First-principles data

Crystal & Symmetry & System & Theory & Remark & Result \\
\hline
Mo2 Nb1 S8 W1 & No. 25 & -3% (010) biaxial strain & LDA & - & density of states within about 0.4 eV of the Fermi level 0.242 states/eV per atom \\
B3 Co1 Ni2 & No. 38 & - & BLYP & - & density of states within about 0.4 eV of the Fermi level 0.434 states/eV per atom \\
Ba1 O2 S1 V1 & No. 25 & non-spin-polarized & PBEsol & doubtful & density of states within about 0.4 eV of the Fermi level 0.607 states/eV per atom \\
Si8 Ti4 V1 Zr3 & No. 25 & - & r2SCAN & - & density of states within about 0.4 eV of the Fermi level 0.499 states/eV per atom \\
Mo2 Se8 Ta1 W1 & No. 8 & +1.5% strain applied along the [010] axis & r²SCAN+rVV10 & doubtful & density of states within about 0.4 eV of the Fermi level 0.247 states/eV per atom \\
Li1 Mn2 Te4 & No. 227 & ferromagnetic & PBE & - & density of states within about 0.4 eV of the Fermi level 0.478 states/eV per atom; largest spin moment on one atom 3.616 μB \\
NbSSe & P-6m2 & +3% uniaxial strain along [0001] & GFN1-xTB (tight binding) & - & density of states within about 0.4 eV of the Fermi level 1.044 states/eV per atom; energy relative to the unstrained cell 7.048 meV/atom; uniaxial stress, positive in tension 4.486 GPa \\
Si1 Zr3 & No. 86 & - & r²SCAN+SOC & - & density of states within about 0.4 eV of the Fermi level 0.919 states/eV per atom \\